Formula; Case; Method; min. N-Cu interatomic distance, d_min [angstrom]; Bader charge on the nitrogen solute [e]; Extra boundary-normal displacement of the grains compared with the clean boundary (positive = expansion) [angstrom]
N at the Σ5(001) twist GB in fcc Cu; interstitial, 3.13 solute atoms/nm²; DFT (r2SCAN); 1.97; -1.22; 0.13